Hf2IrPdSi2 (Pmc21) by HSE (remark: doubtful: it includes the strain energy of another functional's geometry) → energy relative to the P21/c order 16.87 meV/atom
CaMgO₄ (P2₁/c), P1̄ atomic arrangement with 67% mixed pairs by GGA-PBEsol → energy relative to the P21/c order -0.007 meV/atom